gallium nitride, Sb$_{\mathrm{N}}$, charge +2, spin 1, about C1 symmetry, nucleus: Ga with 3 N at 1.91 Å and 1 Sb at 2.55 Å, 2.55 Å from the atom with the most spin
functional: r2SCAN on HSE06 geometries
remark: the ground state is unsure
⁶⁹Ga quadrupolar coupling constant C$_{Q}$: 55.7 MHz
∫(ρ↑ − ρ↓) dV over the atom's Voronoi cell: 0.065 electrons